First-principles data

strontium indium oxide [Pnma, orthorhombic], -1.2% uniaxial strain along [001] | DFT-r2SCAN | d_max from In to its first coordination shell: 2.254 Å
Ag2ZnPbTe4 [I-42m], at 3 GPa | DFT-r2SCAN | softest optical mode frequency at q = 0 (negative if unstable): 22.19 cm-1
Ru2CuPtO8 [Immm, orthorhombic], -1.5% biaxial strain in the (100) plane, other dimensions held | DFT-r2SCAN | mean density of states in a window of roughly ±0.4 eV centred on EF: 0.578 states/eV per atom | strain energy per atom: 7.309 meV/atom | mean in-plane stress σ∥ (positive = tensile): -7.846 GPa
LiNa2BiCl6 [R3, rhombohedral] | SevenNet-0+D3(BJ) (machine-learned potential) | G_VRH: 7.82 GPa | Young's modulus E in the Hill approximation: 21.26 GPa | elastic stiffness coefficient c11: 38.57 GPa | elastic stiffness coefficient c12: 21.57 GPa | elastic stiffness coefficient c13: 20.51 GPa | elastic stiffness coefficient c33: 28.48 GPa
AuGaSn [F-43m] | r²SCAN+rVV10 | calculated band gap Eg: 0.00 eV
LuAuSi [P63/mmc] | DFT-r2SCAN | density ρ: 11.29 g cm⁻³ | mean nearest-neighbour distance: 2.655 Å | lattice constant a: 4.219 Å | c: 7.632 Å | ⟨dNN⟩ (Lu site, 12-fold coordination): 3.094 Å
Ag2GeSiSe4 [Fmm2] | DFT-PBEsol | hole conductivity effective mass (directional harmonic mean): 0.527 m_0 | G_VRH: 13.87 GPa | Young's modulus E in the Hill approximation: 37.88 GPa | Poisson's ratio νH in the Hill approximation: 0.365 | longitudinal sound velocity vl (polycrystalline): 3.461 km/s
Sr2Pd3Ge [R-3m] | DFT-PBEsol | bulk resistivity × MFP, basal plane: 21.22 10⁻¹⁶ Ω m² | c-axis resistivity–mean free path product: 9.991 10⁻¹⁶ Ω m² | Poisson's ratio νH in the Hill approximation: 0.357 | longitudinal sound velocity vl (polycrystalline): 3.976 km/s | polycrystalline transverse sound velocity: 1.877 km/s | elastic Debye temperature θD: 232.9 K
LaMgAsO [P4/nmm, tetragonal] | DFT-HSE06 | calculated band gap Eg: 1.95 eV
V4CoZn [P4/mmm, tetragonal] | DFT-HSE06 (remark: doubtful: the cell is unstable against strain in DFT) | elastic stiffness coefficient c11: 200.2 GPa | elastic stiffness coefficient c12: 233.6 GPa | elastic stiffness coefficient c13: 137.0 GPa | elastic stiffness coefficient c33: 307.1 GPa | elastic stiffness coefficient c44: 47.69 GPa
InZrPd2 [P4/mmm] | DFT-HSE06 (remark: doubtful: it includes the strain energy of another functional's geometry) | ΔHf: -0.78 eV atom⁻¹
MgPd3Co2 [P-3m1, trigonal] | LDA (VWN) | total magnetic moment per atom: 0.68 μB per atom